Computed values

Q: What does PBE give for monoclinic ordered Ga0.5Al1.5O3 (Cm) (-1% [100] uniaxial strain)?
A: The CBM effective mass is 0.35 m₀.

Q: What does TASK give for KInS2 (R-3m) (+0.75% biaxial strain in the (0001) plane)?
A: The CBM effective mass is 0.52 m₀.

Task: estimate the GLLB-SC result for tetragonal PZT 50/50 (Pb2ZrTiO6) (P4mm) ((001)-plane biaxial strain: +1.2%) (remark: doubtful).
Answer: CBM effective mass 1.12 m₀

Q: What does PBEsol give for BaSnNCl (R3m) (remark: doubtful)?
A: The CBM effective mass is 0.36 m₀.

Q: What does rev-vdW-DF2 give for hexagonal ordered W0.25Mo0.75S2 (P-6m2)?
A: The CBM effective mass is 0.62 m₀.

Q: What does PBEsol give for monoclinic Li2NbO6Ta (C2) ((100)-plane biaxial strain: +1%) (remark: doubtful)?
A: The CBM effective mass is 2.29 m₀.

Q: What does PBE give for cubic Ba2BiO6Ta (Fm-3m)?
A: The CBM effective mass is 0.61 m₀.

Q: What does vdW-DF-C09 give for monoclinic ordered Ta1.5Nb0.5O5 (Pm) ((001)-plane biaxial strain: +1.6%)?
A: The CBM effective mass is 0.59 m₀.

Task: estimate the GLLB-SC result for Cs2TeSe2 (Cmc21) (+1.6% uniaxial strain along [010]).
Answer: CBM effective mass 0.52 m₀

Task: estimate the PBE result for hexagonal lanthanum oxide ((0001)-plane biaxial strain: -1.5%).
Answer: CBM effective mass 1.32 m₀

Task: estimate the MS2 result for orthorhombic ordered GaP0.25As0.75 (Amm2).
Answer: CBM effective mass 0.06 m₀
When GaP0.25As0.75 (alloy, F-43m) is measured, the electron mass is 0.15 m_e (5.7e+18 carriers per cm³, 300 K, n-type, reflectivity and Faraday rotation).

Q: What does PBEsol give for orthorhombic AlInN4Sc2 (Pmmm)?
A: The CBM effective mass is 0.27 m₀.

Q: What does r²SCAN give for trigonal C2ISc3 (P-3m1)?
A: The CBM effective mass is 0.50 m₀.

Task: estimate the r²SCAN result for Mg3Zn5Te8 (Pm).
Answer: CBM effective mass 0.15 m₀

Q: What does PBEsol give for PbCdSe2 (R-3m) (+1.5% biaxial strain in the (0001) plane) (remark: doubtful: the gap is so narrow that the bands may be inverted)?
A: The CBM effective mass is 0.17 m₀.

Task: estimate the PBEsol result for KNaNb2O6 (R3).
Answer: CBM effective mass 0.66 m₀

Task: estimate the rVV10+U result for rhombohedral AlO4TlZn (R3m).
Answer: CBM effective mass 0.21 m₀

Task: estimate the r²SCAN result for a two-dimensional crystal of ordered GaSe0.5S0.5 (under an in-plane biaxial strain of +2%).
Answer: CBM effective mass 0.20 m₀

Q: What does optB86b-vdW give for tetragonal aluminum niobate (AlNbO4) (P-4m2) (20 GPa) (remark: doubtful)?
A: The CBM effective mass is 0.73 m₀.

Q: What does PBEsol give for AlBN2 (R3m)?
A: The CBM effective mass is 0.42 m₀.

Task: estimate the PBE result for a two-dimensional crystal of Hf2S5Se3Zr2.
Answer: CBM effective mass 0.41 m₀

Task: estimate the GLLB-SC result for monoclinic ordered AlSe0.625S0.375 (Pm) ((001)-plane biaxial strain: +2.4%) (remark: doubtful).
Answer: CBM effective mass 0.49 m₀

Q: What does PBEsol give for HfTi2SiO8 (Pm) (-1.5% uniaxial strain along [010])?
A: The CBM effective mass is 1.02 m₀.

Task: estimate the GFN1-xTB (tight binding) result for monoclinic Mo4S6SeTe (Pm) (shear strain of +1.5% between the [010] and [001] directions) (remark: doubtful: it relaxed to a cell whose proportions differ from the given one's by over 8%).
Answer: CBM effective mass 0.85 m₀